DFT results

Formula, Space group, Case, Method, Result
PdTe5, P2/m, (10-1) surface, r²SCAN, surface energy 0.25 J/m2
NdCoGe, P4/nmm, -, r²SCAN, bulk modulus 76 GPa
alpha-TeO2, P41212, -, HSE06, lattice thermal conductivity in its best direction at 300 K by the Boltzmann equation in HSE06 3.27 W/(m K)
Ta4SnC2, Cmcm, -, r²SCAN, logarithmic mean energy of the phonons that couple in r2SCAN 14.2 meV; London penetration depth without defects in r2SCAN 81 nm; coherence length without defects in r2SCAN 102 nm; spread of the superconducting gap over the Fermi surface in r2SCAN 31 %; product of λ and the phonons' mean square energy in r2SCAN 457 meV²